DFT results

r²SCAN predicts that the (001) surface plane of MoCoIr2 (space group Cmcm) has a r2SCAN E_ads(H2O, molecular) of -0.86 eV.

r²SCAN predicts that the (111) surface plane of NiPt7 (space group Fm-3m) has a r2SCAN E_ads(H2O, molecular) of -0.72 eV.

r²SCAN gives the (0001) surface plane of Ba2Bi12Te21 (space group R-3) a r2SCAN E_ads(H2O, molecular) of -0.42 eV.

r²SCAN predicts that the (101) surface plane of Pd17Tl7 (space group P4/mmm) has a r2SCAN E_ads(H2O, molecular) of -0.38 eV.